Q: What does B3LYP-D4/C-PCM give for the aqueous cleavage of the Si-Si bond of SiF-Si at a corner of a ten-atom cage cut from silicon and capped with H, as on a (111) face (a cluster model of silicon) by F⁻ with NH4⁺ (3 further explicit waters, etchant at 1 mol/L, its parts already together, associative path) (remark: this method missed its lab check; B3LYP-D4 and ωB97M-V disagree, so the saddle may be misplaced)?
A: The rise in G at 25 °C evaluated between the same two points as the ωB97M-V barrier is 111.2 kJ mol⁻¹.

Q: What does B3LYP-D4/C-PCM give for the wet-etch step in which HBr in water breaks the Al-As bond of the AlAs cluster model Al(OH)2(H2O)-AsH2 (3 further explicit waters, etchant at 1 mol/L, its parts already together, direct path with no adduct) (remark: this method missed its lab check; the metal has fewer neighbors than in many solids, so may react far more easily than its film; the metal may hold too few waters; ωB97M-V's barriers on metals are below measured ones)?
A: The rise in G at 25 °C evaluated between the same two points as the ωB97M-V barrier is 26.2 kJ mol⁻¹.